* MnPt3O6 (Cmmm), temperature: 300: Boltzmann equation in PET-OMat, on a structure that the potential relaxed and DFT didn't average phonon thermal conductivity at 300 K from Boltzmann transport with an ML potential 31.48 W/(m K), maximum directional lattice thermal conductivity κ$_{lat}$ at T = 300 K (BTE with MLIP force constants) 40.39 W/(m K), LTC in the most thermally resistive direction at 300 K from the phonon Boltzmann equation with MLIP force constants 22.70 W/(m K), MLIP-based Boltzmann-transport lattice thermal conductivity anisotropy (highest/lowest direction) at 300 K 1.78, average isotopically pure lattice thermal conductivity at 300 K (BTE, machine-learning potential) 31.74 W/(m K), phonon ⟨Γ/ω⟩ at 300 K (MLIP, BTE) 0.70 %
* Na1 Se4 Y3 (R$\bar{3}$m): DFT (r2SCAN) net magnetization 0.00 μB/atom
* W3NiB3 (Cmcm): DFT (r2SCAN) formation enthalpy -0.44 eV atom⁻¹
* As1 Sn3 Te2(0001) slab (P$\bar{3}$m1): DFT (PBEsol) specific surface energy 0.36 J m⁻²
* Ga2 Nd1 Zn2 (I4/mmm): DFT (r2SCAN) (remark: 4f moments left out) net magnetization 0.00 μB/atom
* Ba2AgScO4 (P4/mmm), (110) surface: DFT (r2SCAN) (remark: may be polar) specific surface energy 1.76 J m⁻²
* Sb1 Sc1 Se1 Y1 (R3m): DFT (r2SCAN) net magnetization 0.00 μB/atom
* Ca3 Pr5 Zn4 (P4/mmm): DFT (r2SCAN) (remark: 4f moments left out) maximum local magnetic moment 0.25 μ_B, net magnetization 0.00 T, magnitude of the spin polarisation P at the Fermi energy 0.00 %, energy by which FM order is favored over the best competing order -17 meV per magnetic atom
* B8 Nb3 V1(11$\bar{2}$8) slab (P6/mmm): DFT (r2SCAN) E$_{vac}$ − E$_{F}$ 4.37 eV
* Ni1 Si2 Ti2 (C2/m): DFT (r2SCAN) net magnetization 0.00 μB/atom
* Cu3 K2 Se3 (C2/m): r2SCAN+rVV10 modulus of elasticity in shear 13 GPa, Young's modulus E 34 GPa
* Pb2 S1 Se1 (R$\bar{3}$m), temperature: 900, bands: hse06, carriers: holes, doping: 19: r2SCAN's bands fitted to HSE06's (with spin-orbit coupling) energy gap E$_{g}$ of the band structure used, at the HSE06+SOC level 0.30 eV
* Ge1 Ni1 O6 Y2(010) slab (P2$_{1}$/c): r2SCAN+U specific surface energy 1.46 J m⁻²
* Be1 O2 Zn1 (I$\bar{4}$2d): hybrid DFT (HSE06) calculated bandgap 4.61 eV
* Mn3 Nd4 Ni1 O12 (P$\bar{1}$): Boltzmann equation in r2SCAN+U relative contribution of phonon coherences to the lattice thermal conductivity at 300 K (BTE, r2SCAN+U) 8.73 %, r2SCAN+U BTE mode-averaged phonon linewidth normalized by frequency at 300 K 2.09 %
* Ir6 Ru1 V1 (P4$_{3}$32): DFT (r2SCAN) ratio of the second-largest to the largest principal plasma energy 1, solar absorptance of a flat surface 24 %, daylight transmittance at a film thickness of 10 nm 9 %, plasmonic quality factor −ε$_{1}$/ε$_{2}$ at 633 nm 0.42, reflectance (633 nm) 72 %, reflectance difference between polarizations at 633 nm 0 points
* NiAs-type IrSb(10$\bar{1}$0) slab: DFT (r2SCAN) E$_{vac}$ − E$_{F}$ 4.82 eV
* Lu5In5Te8Se2 (R-3m): DFT (r2SCAN) calculated density 6.82 g/cm3, decomposition energy (negative if stable) 51 meV atom⁻¹, energy of cohesion 3.97 eV atom⁻¹
* Hg1 O5 Si2 (P2$_{1}$/c): r2SCANh electronic part of the relative permittivity (ε$_{el}$) 2.66, lowest optical phonon frequency ω$_{opt}$(Γ) -27 cm-1, maximum phonon frequency ω$_{max}$ at Γ (with NAC) 1312 cm-1
* gamma-MoC (P-6m2): DFT (r2SCAN) formation enthalpy -0.16 eV atom⁻¹; vs experiment: formation enthalpy = -8.4 kJ/mol, or -0.0435 eV/atom (simple hexagonal, 298 K)
* Al5 Nb1 (P6$_{3}$22): r2SCAN with the coupling to phonons Sommerfeld constant from r2SCAN with any spin-orbit coupling correction included 24.45 mJ/(mol K²)
* Co2 Fe19 S8 Sb21 Sr8 Ta19 Zr2 (Imm2): DFT (r2SCAN) net magnetization 0.00 μB/atom
* Se1 Te1 W1 (Pnma): HSE06+D3 calculated density 10.12 g/cm3, decomposition energy (negative if stable) 95 meV atom⁻¹
* Nb3 O8 V3 (P2$_{1}$/m): r2SCAN+U maximum local magnetic moment 2.19 μ_B, net magnetization 0.00 T, energy by which FM order is favored over the best competing order -84.8 meV per magnetic atom
* Bi1 La1 O6 Pt1 (P312), temperature: 300: Boltzmann equation in PET-MAD, on a structure that the potential relaxed and DFT didn't average phonon thermal conductivity at 300 K from Boltzmann transport with an ML potential 5.59 W/(m K), maximum directional lattice thermal conductivity κ$_{lat}$ at T = 300 K (BTE with MLIP force constants) 6.11 W/(m K), LTC in the most thermally resistive direction at 300 K from the phonon Boltzmann equation with MLIP force constants 4.56 W/(m K), MLIP-based Boltzmann-transport lattice thermal conductivity anisotropy (highest/lowest direction) at 300 K 1.34, average isotopically pure lattice thermal conductivity at 300 K (BTE, machine-learning potential) 5.60 W/(m K), phonon ⟨Γ/ω⟩ at 300 K (MLIP, BTE) 1.20 %
* Mg4 S1 Se3 (P6$_{3}$/mmc): hybrid DFT (HSE06) n-type Fermi surface complexity factor N$_{v}$*K* from HSE06 1.4, HSE06 electron effective mass along the lightest direction 0.31 m₀, largest principal electron effective mass (HSE06) 0.42 m₀, HSE06 minimum direct CB1–CB2 splitting near the CBM 0.02 eV, assured n-type complexity factor calculated with the HSE06 hybrid functional 1.4, assured HSE06 electron DOS effective mass 0.42 m₀
* Na1 O32 Sc1 Ti15 (Pmm2): B3LYP formation enthalpy -3.30 eV atom⁻¹
* Au1 In2 La3 Se8 (I$\bar{4}$2d): hybrid DFT (HSE06) calculated bandgap 2.38 eV
* Sr3C6F5 (P-6m2): DFT (r2SCAN) B$_{0}$ 116 GPa
* Cd3 K2 Te4 (Pnma), temperature: 300: r2SCAN+rVV10 largest eigenvalue of κ$_{lat}$ (r2SCAN, phonon BTE, T = 300 K) 0.64 W/(m K), isotopically pure average lattice thermal conductivity at 300 K (r2SCAN, BTE) 0.53 W/(m K), 4-phonon to total scattering rate ratio for heat-carrying modes (phonon BTE, r2SCAN, 300 K) 11.3 %, mean free path above which phonons carry half of the heat at 300 K (Boltzmann transport, r²SCAN) 17.8 nm, κ$_{ph}$,a (300 K, r2SCAN BTE) 0.40 W/(m K), b-axis κ$_{l}$ at T = 300 K obtained by solving the BTE with the r²SCAN functional 0.53 W/(m K)
* Gd1 Rb2 S4 Y1 (R$\bar{3}$m): DFT (r2SCAN) formation enthalpy -2.14 eV atom⁻¹
* Au2 K2 Zn1 (I4/mmm): r2SCAN, for the best-conducting or the mean polarisation lowest plasmon energy for the most conductive or the average polarisation 7.91 eV